First-principles data

YHfInAl (space group P4mm)
functional: DFT (r2SCAN)
average volume per atom: 22.0 Å³/atom

GeSiC$_2$ (space group No. 160), -1% strain applied along the [0001] axis
functional: PET-OMAD-S (machine-learned potential)
average volume per atom: 11.4 Å³/atom

Sn3GeS2Se6 (space group P3m1), -1.2% uniaxial strain along [1-100]
functional: rVV10
average volume per atom: 25.2 Å³/atom

HfNb2VN4 (space group P3m1)
functional: DFT (r2SCAN)
average volume per atom: 10.4 Å³/atom

gold iridium selenide AuIrSe$_2$ (space group No. 166)
functional: DFT (r2SCAN)
average volume per atom: 22.3 Å³/atom

beryllium mercury telluride Be$_2$Hg$_5$Te$_7$ (space group No. 160)
functional: PET-OMat-S (machine-learned potential)
average volume per atom: 32.8 Å³/atom

NbSnSSe$_3$ (space group No. 156)
functional: rVV10
average volume per atom: 23.7 Å³/atom

strontium silver lead chloride SrAg$_2$PbCl$_6$ (space group No. 148), at a pressure of 1.5 GPa
functional: PET-OMat-S (machine-learned potential)
average volume per atom: 28.5 Å³/atom